O-site F in amorphous In-Ga mixed oxide ([In]:[Ga] = 3:1) (at an O site originally bonded to Ga at 1.81 Å, Ga at 1.99 Å, In at 2.10 Å, Fermi level at the conduction band minimum, against ½F2 and ½O2) was studied in HSE06 (relaxed in HSE06) (remark: a learned potential made the glass; not checked against measurements; one site in one model), where its formation energy (charge +1) equals -1.02 eV.
Within r2SCAN meta-GGA, near-interfacial V_O in an amorphous HfO₂/In₃GaZn₂O₈ bilayer, both layers amorphous (4.3 Å into the amorphous HfO2 from interface 2, at a site bonded to 3 Hf, Fermi level at the VBM of amorphous In3GaZn2O8, against O2 molecules) (remark: one site in one model; a lower structure may be missing; not checked against measurements) is found to have a formation energy (charge +2) of -0.18 eV.
an O vacancy near the interface of SiO2 on Si3N4 (0.4 Å into the amorphous SiO2 from interface 1, at a site bonded to 2 Si, Fermi level at the VBM of amorphous Si3N4, against O2 molecules) was studied in HSE06 hybrid DFT (remark: one site in one model; not converged with the cell's size; not checked against measurements), where its formation energy (charge +2) equals 5.51 eV.
Within r²SCAN+rVV10//rev-vdW-DF2, atomic C adsorbed on Si-terminated C49-TiSi2(021) (axes a < c < b) (remark: the same calculation in rev-vdW-DF2 missed its lab check) is found to have a formation energy (against CH4(g) and H2(g)) of 1.38 eV.
the N₂ interstitial in amorphous Ga-Zn oxide with a cation ratio of Ga:Zn = 1:5 (at a site beside a void where it rests at charge 0 as an N2 molecule, with N bonded to Zn at 2.43 Å, and N bonded to no metal, Fermi level at the conduction band minimum, against N2 gas) was studied in DD-PBE0 (remark: a learned potential made the glass; not checked against measurements; without dispersion; one site in one model), where its formation energy (charge 0) equals 1.41 eV.
surface-bound SiCl on silicon-terminated Mo₅Si₃(110) was studied in rev-vdW-DF2 (remark: this method missed its lab check), where its formation energy (against SiH4(g), HCl(g) and H2(g)) equals -1.48 eV.
Within HISS, near-interface V_O for SiO₂ on the polar c-plane faces of 4H-SiC (4.0 Å into the amorphous SiO2 from interface 1, the Si face, (0001), of 4H-SiC against SiO2, at a site bonded to 2 Si, Fermi level at the VBM of 4H-SiC, against O2 molecules) (remark: one site in one model; not checked against measurements) is found to have a formation energy (charge +1) of 6.17 eV and a formation energy (charge 0) of 6.31 eV.
Within optB88-vdW//rev-vdW-DF2, Mo(cyclo[CCHCHCHCH]) adsorbed on Mo(321) (remark: the same calculation in rev-vdW-DF2 missed its lab check) is found to have a formation energy (against Mo(s), CH4(g) and H2(g)) of 4.20 eV.